DFT results

Within r2SCAN+rVV10 with HSE06 band edges, C$_{2}$H$_{10}$N$_{2}$O$_{6}$P$_{2}$Zn$_{2}$ (#14) (remark: only lower bounds) is found to have an n-type Fermi-level limit below the conduction band edge of 2.95 eV.